Computed values

When Y3Ag2Au (P-3m1, trigonal) is calculated with r2SCAN meta-GGA, the calculated VBM–CBM gap is 0.00 eV.
When BaGe2F6 (C2/c, monoclinic) is calculated with r2SCAN meta-GGA, the calculated VBM–CBM gap is 5.00 eV.
When Na2Mn(SeO4)2·2H2O (P2_1/c, monoclinic) is calculated with HSE06 hybrid DFT, the calculated VBM–CBM gap is 4.10 eV.
When SrAmO4 (Pbcm, orthorhombic) is calculated with HSE06 hybrid DFT, the calculated VBM–CBM gap is 1.66 eV.